| crystal | system | method | remark | C 1s core ionization energy (relative to the vacuum level of the surface with no adsorbate, calibrated using one experimental peak) [eV] |
|---|---|---|---|---|
| bare (0001) face of beta-Si₃N₄ | C atom (bonded to 2 F and 2 C; C-F 1.31 to 1.42 Å, C-C 1.57 Å) of intact adsorbed octafluorocyclobutane, coverage 0.67 per nm² | r2SCAN ΔSCF on r2SCAN+rVV10 geometries | its lab check passed, but had no case like this; the surface is metastable, as it has a lower form; at best metastable, as a reacted form is lower; less sure, as electrons probably drifted into a level that the hole pulls down | 296.57 |